* Pb3Sr5 in No. 140, Tl at infinite dilution: r²SCAN E_sol(Tl_Pb) 0.12 eV, enthalpy of solution of Tl substituting for Pb at the solubility limit 0.57 eV, misfit volume of substitutional thallium on the lead sublattice -2.1 Å3